| Formula | Space group | System | Theory | Remark | Result | experimental value |
|---|---|---|---|---|---|---|
| Ba6N2BiSb | P-6m2 | - | r2SCAN meta-GGA | - | volume 34 Å³ per atom | - |
| Pd4Si3Ge | R3 | - | PW91 | doubtful: it includes the strain energy of another functional's geometry | formation energy -0.3 eV per atom | - |
| (001)-oriented cristobalite-type GeO2 surface | P4_12_12 | 11.0 Å thick | PW91 | - | ionization potential 8.1 eV | - |
| NiRuSi2 | P2_1 | - | PET-OMat-S (machine-learned potential) | - | volume 12 Å³ per atom | - |
| Al6SbAs4P | Cm | - | SevenNet-0 (machine-learned potential) | - | shear modulus (Hill average) 29.83 GPa; Young's modulus (Hill average) 78.03 GPa; highest zone-centre vibration of the computed cell 369.1 cm⁻¹; Poisson's ratio (Hill average) 0.308; Vickers hardness (empirical estimate) 4.505 GPa; longitudinal speed of sound in a polycrystal 5.503 km/s | - |
| Mo | Im-3m | (111) surface, 5.4 Å film | DFT (PBE) | - | density of states within about 0.2 eV of the Fermi level 1.277 states/eV per atom | - |
| o-HfO2 | Pca2_1 | - | HSEsol | - | computed band gap 6.0 eV | HfO2 (phase not stated): band gap = 5.9 eV |
| Ga2InTl3C3 | P-62m | - | MACE-MPA-0 (machine-learned potential) | doubtful: it relaxed to a cell whose proportions differ from the given one's by over 8% | volume 20 Å³ per atom | - |
| GaSe | - | neutral vacant gallium site in a sheet, periodic cell with 36 atoms | DFT (PBEsol) | - | height between the outermost atoms 4.862 Å; mean outward shift of the defect site's first shell of neighbours -0.640 Å; largest shift of a host atom 1.186 Å | - |
| Ge2SnSiO8 | P-1 | - | HSE06@PBE | - | computed band gap 3.3 eV | - |
| (100)-oriented InAg surface | C2/m | 11.9 Å thick | optB88-vdW | doubtful: it includes the strain energy of another functional's geometry | surface energy 0.5 J/m² | - |
| Lu2Pd2In | P4/mbm | (100) surface, 11.4 Å film | optB88-vdW | doubtful: it includes the strain energy of another functional's geometry | surface energy 1.5 J/m² | - |